Simulation summary

## neutral Au atom interacting with a neutral Bi atom in vacuum, lowest electronic state found, head-on collision, by centre-of-mass energy
scalar-relativistic LDA results
remark: not checked against measurements; lacks spin-orbit coupling, which matters here
minimum approach distance at an energy of 1 eV: 1.999 Å
minimum approach distance at an energy of 3 eV: 1.926 Å
minimum approach distance at an energy of 10 eV: 1.777 Å
minimum approach distance at an energy of 30 eV: 1.578 Å
minimum approach distance at an energy of 100 eV: 1.319 Å

## amorphous Ga-Zn-O with Ga:Zn = 1:1, Zn atom (neighbours O at 1.94, 1.98, 2.06 and 2.10 Å; nearest metal Zn at 2.60 Å; 4.74 Å from the defect) at an O vacancy (charge +1; the missing O was bonded to 1 Ga and 2 Zn; nearest metals Ga at 1.8 Å, Zn at 2.1 Å, Zn at 2.2 Å, Ga at 2.9 Å and Ga at 3.3 Å)
r2SCAN results
remark: a learned potential made the glass; this form is never the stable one in HSE06
local s spin magnetization inside the PAW sphere: 0.002 electrons
atomic p spin population (PAW sphere): 0.001 electrons
n_d↑ − n_d↓ in the atom's PAW sphere: 0.001 electrons

## amorphous SiO2 after drying (1.4 free OH/nm², with strained, exposed Si), band of the O-H stretch of OH bonded to Si (one mode per cell) at the reacting site before the step O-H* + HfCl4 → O-HfCl3* + HCl, 1.5 nm² cell
r²SCAN+rVV10 results
remark: one small patch, and a learned potential made the glass
bond length averaged over the stretching bonds: 0.960 Å
longitudinal Cartesian force constant between the bonded atoms: 50.7 eV/Å²

## amorphous Ga-Zn oxide (Ga:Zn = 1:2), Ga atom (with a share of the trapped electrons; neighbours O at 1.90, 2.01 and 2.06 Å; nearest metal Zn at 2.57 Å; 1.47 Å from the defect) at an O vacancy (charge 0; the missing O was bonded to 1 Ga and 2 Zn; nearest metals Ga at 1.5 Å, Zn at 1.6 Å, Zn at 2.0 Å, Ga at 3.1 Å and Zn at 3.6 Å)
r²SCAN ΔSCF results
remark: not checked against measurements; a learned potential made the glass
ΔBE(Ga 2p) relative to the Ga mean in the defect-free film: -0.04 eV

## Si(100)-(2×1):NH2,H with one NH2 and one H per dimer and the NH2 groups aligned along one side of the row, reaction N-H* + Hf(NEtMe)4 → N-Hf(NEtMe)3* + HNEtMe (first ligand exchange), 1.18 nm² cell
r²SCAN+rVV10 results
remark: this method missed its lab check on barriers; crowded by its periodic images
forward reaction barrier from the adsorbed state: 0.39 eV
ΔE‡ measured from the infinitely separated reactants: -0.55 eV
backward barrier from the adsorbed products: 0.55 eV

## low-density amorphous InGaZnO4 (5.53 g/cm³), O atom (bonded to 2 In, 1 Ga and 1 Zn; 3.98 Å from the defect) at interstitial H (charge +1; as a hydroxyl; nearest metals Ga at 2.3 Å, In at 2.8 Å, In at 2.9 Å, In at 3.2 Å and In at 3.3 Å)
r2SCAN results
remark: such values missed their lab check; a learned potential made the glass
¹⁷O QCC (C_Q): -2.05 MHz
electric-field-gradient (EFG) asymmetry η: 0.89

## gaseous SbH2, name: antimony dihydride
ωB97M-V//ωB97X-D3(BJ) results
energy change of the cation on relaxation from the neutral geometry: 0.00 eV
anion relaxation energy (E_relaxed − E_neutral geometry): 0.00 eV

## bare (111) face of copper, HfCl4 adsorbed on a full inhibitor layer of acetic acid (bound by AcOH → C2H3O2* + ½ H2; 6.7 per nm²), 1.48 nm² cell
r²SCAN+rVV10 results
remark: not checked against measurements; the inhibitors move aside, over an unknown barrier
energy of molecular adsorption, with negative values meaning bound: -1.05 eV

## the gas-phase dissociative ionization e⁻ + YCl2(OiPr) → YCl(OiPr) + Cl⁺ + 2 e⁻
ωB97M-V//ωB97X-D3(BJ) results
remark: not checked against measurements
thermochemical reaction threshold ΔE(0 K): 18.35 eV

## trisilylamine adsorbed on AlN(0001), with NH2 on three in four of the top Al atoms and NH3 on the rest, coverage 1.00 per nm², intact
r²SCAN+rVV10 results
remark: the slab has an unscreened polarization field
substrate deformation energy E_def,sub: 0.00 eV
adsorbate preparation energy: 0.05 eV
interaction energy of the deformed adsorbate and surface: -0.56 eV
nonlocal dispersion component of E_ads: -0.35 eV

## Ge–Si bond cleavage in GeH(SiH3)2-SiH3 (a cluster model of SiGe) by F⁻ in aqueous solution, 3 further explicit waters, etchant at 1 mol/L, direct path with no adduct
PBE0-D3(BJ)/SMD//B3LYP-D4 results
remark: this method missed its lab check; ωB97M-V's barriers for Ge and SiGe are far above those from measured etch rates
effective activation Gibbs energy at 25 °C (maximum rise above the lowest preceding minimum, reactants included): 181.0 kJ/mol
log10 k (Eyring, per bond, k in s⁻¹, 25 °C, 1 M etchant): -18.9

## 2H-WSe2 [P6_3/mmc], Nb substitutional on W, 2H polytype, at the measured lattice, charge -1, atom: W with 6 Se at 2.52 to 2.53 Å, 3.3 Å from the defect
HSE06 ΔSCF on r²SCAN geometries results
remark: such values missed their lab check, which had only other elements
W 4f BE shift vs. pristine crystal: -0.46 eV